Calculated properties

* gallium incorporated at one Si lattice site 4.5 Å beneath the IrSi(011) surface (Si-terminated), shortest axis b, longest axis c: RPBE on rescaled rev-vdW-DF2 geometries (remark: the same calculation in rev-vdW-DF2 missed its lab check on pure metals) substitution energy E_sub with GaH3 gas minus 3/2 H2 as the Ga reservoir and solid Si as the Si reservoir -0.22 eV
* the reaction N2H4* → NH2NH* + H* on Ru(0001): harmonic transition-state theory on optB88-vdW//rev-vdW-DF2 (remark: the same calculation in rev-vdW-DF2 missed its lab check on barriers) log10(k_f/s⁻¹) at 200 °C 5.9, log10(k_f/s⁻¹) at 300 °C 7.2, log10(k_f/s⁻¹) at 400 °C 8.2, log10(k_rev/s⁻¹) at 300 °C, per site at unit coverages 0.7, log10 of the reactive sticking probability at 300 °C 0.0
* amorphous SiO2 surface with an OH density of 4.1 nm⁻², reaction [CO2]H* + RuO4 → [CO2]ORuO2(OH)* at a full inhibitor layer of HCOOH (bound by HCOOH + OH* → CHO2* + H2O; 4.1 per nm²), simulation cell cross-section 1.45 nm²: r2SCAN+rVV10 (remark: not checked against measurements; an unconfirmed saddle; one patch of a glass that a learned potential made; the slab has a lower form) TS energy relative to separated reactants 0.09 eV, activation barrier from the adsorbed state 0.82 eV
* H/Si(111) (1 ML, one H on each top Si), surface Si atom (bonded to 2 Si, and to 2 O of the adsorbate; 0.7 Å above the adsorbate-free surface's top heavy atom) beside reacted H2O2 (split into 2 × OH (on Si)), adsorbate coverage of 0.87 per nm²: r2SCAN+rVV10 (remark: other products may be lower) Si-Si bond distance 2.38 angstrom, shortest Si–O bond length to the adsorbate 1.65 angstrom, Si-O bond length to adsorbate (max) 1.66 angstrom
* Mo2N (I4_1/amd), isolated 0.79 nm thick (001) slab, 12 atomic layers, 300 K, current along the more conductive in-plane <100> axis: PBEsol + non-self-consistent spin-orbit coupling on rescaled r2SCAN geometries (remark: not checked against measurements) ballistic conductance per unit width 7.01 G₀/nm, specific ballistic conductance G_b/A 0.690 ×10¹⁵ S/m², ballistic G/A as a fraction of the bulk value 0.733, conductivity ratio σ/σ_bulk assuming equal, constant relaxation times 0.925
* hydroxylated m-HfO2(-111) with terminal and bridging OH coverages of 2.3 and 2.3 nm⁻², C atom (in C3H7Cl2Si; bonded to 3 H and C) of the adsorbed product of the step O-H* + Si(nPr)Cl3 → O-Si(nPr)Cl2* + HCl, adsorbate coverage of 0.76 per nm²: HSE06 ΔSCF on r2SCAN+rVV10 geometries (remark: its lab check passed, but had no case like this; the product may have lower forms) C 1s XPS peak position on a binding-energy scale zeroed at the adsorbate-free surface's vacuum level and calibrated with one measured line 289.47 eV
* non-crystalline Si3N4 with 4.3 surface NH2 and 4.3 surface NH per square nanometer, reaction N-H* + Hf(OtBu)4 → N-Hf(OtBu)3* + tBuOH (Hf(OtBu)4 = tetrakis(tert-butoxo)hafnium) at a full inhibitor layer of acetic acid (bound by AcOH + NH2* → C2H3O2* + NH3; 4.3 per nm²), simulation cell cross-section 1.16 nm²: optB88-vdW//r2SCAN+rVV10 (remark: not checked against measurements; crowded by its periodic images; from a constrained structure, not a true saddle; its edge-sharing tetrahedra may be unusually reactive; one patch of a glass that a learned potential made; the slab has a lower form) activation barrier from the adsorbed state 2.62 eV
* Mo(110), with half a layer of O in threefold hollows (2×1), O atom (bonded to C, and to 2 Mo of the surface) of intact adsorbed MeCHO, coverage 0.89 per nm²: PBEsol ΔSCF on r2SCAN+rVV10 geometries (remark: not checked against measurements) core-level O 1s binding-energy shift (relative to O bonded to C in gaseous MeCHO, after adding the adsorbate-free surface's work function) -2.03 eV
* Er-substituted wurtzite AlN (8.33% cation-site substitution), zero pressure, one Al44Er4N48 SQS: HSE06 on r2SCAN+rVV10 geometries (remark: this method missed its lab check; 4f levels left out) theoretical energy gap (counting any defect levels) 5.03 eV
* vapor-phase elimination of atomic O from (COF)2 to give CFCFO, parent molecule: oxalyl fluoride: PBE0-D3(BJ)//ωB97X-D3(BJ) (remark: not checked against measurements; a ground state's spin is unsure) D_0 7.78 eV
* gaseous AlH(NHtBu), name: (tert-butylamido)hydridoaluminium: ωB97M-V//ωB97X-D3(BJ) positive-ion energy change on relaxing from the neutral's geometry -1.24 eV, ΔE_relax (anion, neutral geometry → anion geometry) -0.38 eV
* one magnesium atom on an unsupported, defect-free monolayer of 1T-TiS2, adsorption site, 48-atom periodic sheet: r2SCAN+rVV10 Φ (atom side) 4.81 eV
* gas-phase reaction IrCp(C2H4)(CO) → IrCp(CO) + C2H4: PBE0-D3(BJ) reactant Ir-C distance to the leaving group 2.114 angstrom, Σ(Wiberg-Mayer bond orders) to the leaving ligand 1.18, Bader charge of the leaving ligand in the reactant -0.16 e, electronic dissociation energy to frozen fragments 351 kJ mol⁻¹
* Si-N hydrolysis reaction, assisted by H2PO4⁻, in aqueous etching of silicon nitride (modeled as a Si(NH2)3-N(SiH3)2 cluster), explicit solvation by 3 further H2O, 1 mol dm⁻³ etchant, by an associative mechanism: ωB97M-V/SMD//B3LYP-D4 (remark: this method missed its lab check) electronic complexation energy (reactant complex minus separated reactants) -33.9 kJ mol⁻¹, electronic energy of the first transition state (Si-O bond formation) relative to the separated reactants -12.5 kJ mol⁻¹, electronic energy change from the separated reactants to the first intermediate (adduct) -57.4 kJ mol⁻¹, electronic energy of TS2 (H transfer) relative to the separated reactants -54.2 kJ mol⁻¹, E_el(INT2, adduct) − E_el(separated reactants) -73.7 kJ mol⁻¹, electronic energy ΔE of the third TS (transfer of H) measured from the isolated reactants -29.2 kJ mol⁻¹
* amorphous Al2O3 with 7.2 OH per nm², reaction C6H4N3* + H2 → benzotriazole + H* at a full inhibitor layer of benzotriazole (bound by benzotriazole + OH* → C6H4N3* + H2O; 3.6 per nm²), 1.11 nm² cell, gas at 10 Pa: transition-state theory on ωB97M-V//r2SCAN+rVV10 (remark: r2SCAN+rVV10 missed its lab check on layers' densities and losses; includes a surface proton's move; one patch of a glass that a learned potential made; other bonds change too; the loss may only thin the layer; the slab has a lower form) log10 of the net rate per site in s⁻¹ at 150 °C, for this reaction in the absence of competing ones -16.6, log10 of the net rate per site in s⁻¹ at 250 °C, for this reaction in the absence of competing ones -12.6, log10 of the net rate per site in s⁻¹ at 350 °C, for this reaction in the absence of competing ones -10.2, log10 of the net rate per site in s⁻¹ at 450 °C, for this reaction in the absence of competing ones -8.4
* InGaZnO4 (P2/m), Sc incorporated on the Ga sublattice, row-ordered Ga/Zn, charge state 0: r2SCAN Zn Bader charge (one atom, 3.4 Å from the defect center) 1.33 e, In Bader charge (one atom, 3.7 Å from the defect center) 1.94 e, q_Bader(O) averaged over 2 atoms 4.0 Å from the defect center -1.30 e
* Hf(OEt)4 adsorbed on bare Cu2O(111), 0.81 intact molecules per nm²: r2SCAN+rVV10 (remark: not checked against measurements; counts from the monomer, though the vapour can be largely dimers) E_ad (negative values indicate attraction to the surface) -3.84 eV
* gaseous InMe(NMe2)⁺, singlet, cation of: (dimethylamido)(methyl)indium: ωB97X-D3(BJ) Hirshfeld charge of the indium atom 0.92 e, Hirshfeld charge of the methyl ligand 0.06 e, Hirshfeld charge on the NMe2 ligand 0.03 e
* the gas-phase ion-pair formation e⁻ + NEt → H2CN⁺ (rearranged) + CH3⁻ + e⁻, parent molecule: ethylnitrene: r2SCAN-D4//ωB97X-D3(BJ) (remark: not checked against measurements) 0 K thermochemical limit for the reaction 8.68 eV
* gaseous HfCl3(NEtMe): PBE0-D3(BJ) molecular dipole 3.49 D, energy of the highest occupied molecular orbital -7.28 eV, theoretical HOMO–LUMO gap 5.90 eV, zero-point correction 298.4 kJ mol⁻¹, absolute entropy at 298 K (standard state) 480 J/(mol K), harmonic wavenumber of the most intense infrared absorption 383 1/cm
* gaseous Sb(SiMe3)2, name: bis(trimethylsilyl)antimony: ωB97X-D3(BJ) ZPE correction 6.126 eV
* NO on Si-terminated tetragonal WSi2(112): optB88-vdW//rev-vdW-DF2 (remark: the same calculation in rev-vdW-DF2 missed its lab check on binding energies; the surface itself rearranges) Gibbs adsorption energy within the harmonic approximation at 200 °C and 10 Pa -1.43 eV, Gibbs adsorption energy within the harmonic approximation at 300 °C and 10 Pa -1.16 eV, Gibbs adsorption energy within the harmonic approximation at 400 °C and 10 Pa -0.90 eV
* H⁻ formation from gaseous CH2BrI by electron-induced ion-pair dissociation, leaving CHBrI⁺: r2SCAN-D4//ωB97X-D3(BJ) (remark: not checked against measurements) 0 K thermochemical limit for the reaction 11.14 eV
* one Cr atom on free-standing monolayer graphene with a single-hexagon pore of six missing atoms: rev-vdW-DF2 on r2SCAN+rVV10 geometries (remark: the same calculation in r2SCAN+rVV10 missed its lab check) maximum binding energy over all sites, relative to the free atom (positive = bound) 6.81 eV, lowest-energy-site energy with respect to an adatom on the pristine monolayer -6.40 eV